According to r2SCAN+rVV10 with HSE06 band edges, Na on Cd's site in wurtzite CdSe (P63mc) (remark: this method missed its lab check) has a highest stable charge of 0.00 e and a lowest stable charge of -1 e.